Simulation summary

Calculations on a C atom (in C7H12HfNO; bonded to H, 2 C and Hf; one of 5 alike) of the adsorbed product of the step O-Hf(C5H5)(NMe2)2* + H2O → O-Hf(C5H5)(NMe2)(OH)* + HNMe2 (earlier: HfCp(NMe2)3 binds at O-H and loses NMe2 as HNMe2) on surface-hydroxylated m-HfO₂(001) (7.6 OH_br/nm²) (surface concentration Γ = 0.95 nm⁻²) with HSE06 ΔSCF on r²SCAN+rVV10 geometries (remark: its lab check passed, but had no case like this; the product may have lower forms) yield a C 1s core ionization energy (relative to the vacuum level of the surface with no adsorbate, calibrated using one experimental peak) of 290.07 eV.